tetragonal Sr₂Fe₂OSe₂F₂(101) in #139 (a half layer of Fe termination above Se, from the bulk band edges) was studied in HSE06, where its ionization potential equals 5.5 eV.
The (1-11) surface of C12H12BIN8Pb in P-1 (ending in H (out of BC3NH3) over C (out of C2N2H), H (out of NH), CH, H (out of PbCH2), half a plane of N, PbCH (out of PbCH2), C, C, N (out of NH), CN2H (out of C2N2H), NH, C2H, BC3NH2 (out of BC3NH3) and CN2H2I, from the bulk band edges) was studied in HSE06, where its ionization potential equals 5.3 eV.
The (001) surface of Y6IrI10 in P-1 (ending in I over I and I, from the bulk band edges) was studied in HSE06, where its ionization potential equals 4.3 eV.
Within r²SCAN, triclinic AgScCr₂O₈·2H₂O(010) in #2 (H termination above a half layer of O₂H₂ and O, from the bulk band edges) is found to have an ionization potential of 6.3 eV.
The (010) surface of Cu(OH)F in P21/c (ending in OH over CuF, from the bulk band edges) was studied in r2SCAN+rVV10, where its ionization potential equals 6.4 eV.
Within r2SCAN+rVV10, the (01-18) surface of InGaAsP in R3m (ending in GaAs over InP, from the bulk band edges) is found to have an ionization potential of 5.0 eV.
Within r2SCAN+rVV10, monoclinic BaSr₅Te₆(111) in #12 (Sr₂Te₂ termination above BaSrTe₂, from the bulk band edges) is found to have an ionization potential of 4.7 eV.
Within r²SCAN, tetragonal Hg₂SnSiP₄(110) in #82 (HgSiP₂ termination above P, from the bulk band edges) is found to have an ionization potential of 5.4 eV.
half-Heusler ScPtSb(100) (Pt termination above ScSb, from the bulk band edges) was studied in HSE06, where its ionization potential equals 4.2 eV.
Within HSE06, triclinic ordered Ga₁.₇₅Al₀.₂₅O₃(001) in #2 (O termination above 2 Ga, O and 2 O, from the bulk band edges) is found to have an ionization potential of 8.2 eV.
Within r²SCAN, the (001) surface of Na2PdO3 in C2/m (ending in half a plane of Na over 3 O, from the bulk band edges) (remark: The ionisation energy lies outside the usual range, so it may be wrong) is found to have an ionization potential of 1.7 eV.
tetragonal Ag₂GaAlTe₄(101) in #82 (Te termination above Ga, from the bulk band edges) was studied in r2SCAN+rVV10, where its ionization potential equals 5.3 eV.
The (0001) surface of BaAg6F12 in R-3m (ending in BaAg6F12 over BaAg6F12, from the bulk band edges) was studied in r²SCAN, where its ionization potential equals 5.9 eV.
Within HSE06, the (10-14) surface of SrTi(BO3)2 in R-3 (ending in O over O and B, from the bulk band edges) is found to have an ionization potential of 7.9 eV.
monoclinic InTeI(100) in #14 (I termination above Te, from the bulk band edges) was studied in HSE06, where its ionization potential equals 6.5 eV.
tetragonal Be₂SnGeP₄(001) in #82 (a half layer of P termination above BeGe, from the bulk band edges) was studied in HSE06, where its ionization potential equals 5.9 eV.
orthorhombic Co₂Mn₃O₈(100) in #31 (Mn (out of MnO) termination above O (out of MnO) and O, from the bulk band edges) was studied in HSE06, where its ionization potential equals 6.1 eV.
The (210) surface of CoSbS in P213 (ending in Co over Sb2S2, from the bulk band edges) was studied in HSE06, where its ionization potential equals 5.5 eV.
Within HSE06, monoclinic Sr₃La₄O₉(201) in #9 (SrO termination above Sr, from the bulk band edges) is found to have an ionization potential of 3.9 eV.
Within HSE06, tetragonal ZnHfN₂(001) in #141 (N termination above ZnHf, from the bulk band edges) is found to have an ionization potential of 4.2 eV.
Within HSE06, monoclinic Ge₂SiO₆(100) in #15 (a half layer of Ge₂O₂ termination above 2 O, from the bulk band edges) is found to have an ionization potential of 8.9 eV.
The (130) surface of NaMg(SO4)F in C2/c (ending in 2 O over OF, from the bulk band edges) was studied in HSE06, where its ionization potential equals 8.7 eV.
Within r²SCAN, chalcopyrite CuAlS₂(110) (CuAlS₂ termination above CuAlS₂, from the bulk band edges) is found to have an ionization potential of 5.6 eV.
orthorhombic Ba₃Al₂N₄(100) in #52 (2 Ba termination above 2 N and 2 N, from the bulk band edges) was studied in r²SCAN (remark: The ionisation energy lies outside the usual range, so it may be wrong), where its ionization potential equals 1.2 eV.